DFT results

formula	symmetry	case	theory	greatest distance moved by any host atom [angstrom]
beta-Ge₃N₄	P6₃/m	neutral interstitial hydrogen, 28-atom simulation cell	DFT (PBE)	0.192
Co3O4	Fd-3m	neutral B interstitial, 28-atom cell	DFT (PBE)	0.840